DFT results

DFT-r2SCAN predicts that RbTlS₂H₂ [I4/m] has an effective mass of electrons of 0.33 m₀.
r2SCAN+rVV10 predicts that ErCo(CN)₆·4H₂O [Cmcm] has an effective mass of electrons of 23.00 m₀.
r2SCAN+rVV10 predicts that Bi₃CeK₄S₈ [R3̄m] has an effective mass of electrons of 0.39 m₀.
r2SCAN+rVV10 predicts that SnPuLi₂Br₈ [P1̄] has an effective mass of electrons of 25.00 m₀.
r2SCAN+rVV10 gives PaTlSe₃ [R3̄] an effective mass of electrons of 22.00 m₀.
r2SCAN+rVV10 gives Pb₃RbCl₇ [C2/m] an effective mass of electrons of 0.57 m₀.
r2SCAN+rVV10 gives GaHgCl₃ [P2₁] an effective mass of electrons of 0.75 m₀.
DFT-r2SCAN predicts that Na2NpPuN4 [P2/m] has an effective mass of electrons of 0.83 m₀.